Calculated properties

formula & case & method & remark & Marcus activation energy for electron capture by the defect in charge state +1 [eV] \\
\hline
elemental silicon & gallium-selenium pair (Ga(Si)–Se(Si)), spin state with total moment 0 μB for defect charge +1 and 1 μB for defect charge 0 & DD-r²SCAN & such barriers missed their lab check, and real ones can be far lower & 0.27 \\